Calculated properties

When NbSiC2 (P3m1) is calculated with SevenNet-0 (machine-learned potential), the G_H is 63.61 GPa, the Hill-averaged Young's modulus is 171.8 GPa, the elastic stiffness coefficient c11 is 301.2 GPa, the elastic stiffness coefficient c12 is 138.4 GPa, the elastic stiffness coefficient c13 is 148.6 GPa and the elastic stiffness coefficient c33 is 251.2 GPa.

As measured, Sn (I41/amd) has a Poisson's ratio of 0.34 (298 K). As measured, Sn (tetragonal, I41/amd) has a shear modulus of 20.38 GPa (polycrystal). As measured, Sn (β, I41/amd) has a Young's modulus of 54 GPa. When simple cubic tin is calculated with MACE-MPA-0 (machine-learned potential), the G_H is 16.17 GPa, the Hill-averaged Young's modulus is 43.36 GPa, the elastic stiffness coefficient c11 is 110.2 GPa, the elastic stiffness coefficient c12 is 12.88 GPa, the elastic stiffness coefficient c44 is 6.02 GPa and the Poisson's ratio (Voigt–Reuss–Hill average) is 0.341.

When As₂I₂NbSb (Imm2) is calculated with PET-OMAD-S (machine-learned potential), the G_H is 11.83 GPa and the Hill-averaged Young's modulus is 28.40 GPa.

We ran MACE-MPA-0 (machine-learned potential) on C₃NbTiW (P3m1) and found that its G_H is 169.2 GPa, its Hill-averaged Young's modulus is 432.3 GPa, its elastic stiffness coefficient c11 is 541.3 GPa, its elastic stiffness coefficient c12 is 193.8 GPa, its elastic stiffness coefficient c13 is 239.0 GPa and its elastic stiffness coefficient c33 is 489.1 GPa.